Simulation summary

| Crystal | Space group | Functional | Magnetic moment [μB per atom] |
|---|---|---|---|
| Bi2InOsO7 | Amm2 | r²SCAN | 0.0 |
| ReMnGe$_2$ | #11 | r²SCAN | 0.0 |